Computed values

1. otherwise H-terminated 4H-SiC(0001̄) with bilayer steps, reaction SiHCl3(g) → SiCl3* + H* (dissociative adsorption; SiCl3 goes to the C atom and H to the Si atom) at an atom of a step's edge and the lower terrace's nearest (bare Si and bare C), 2.62 nm² slab cell: r²SCAN+rVV10 length of the new Si-C bond in the product 2.00 Å, length of the new H-Si bond in the product 1.50 Å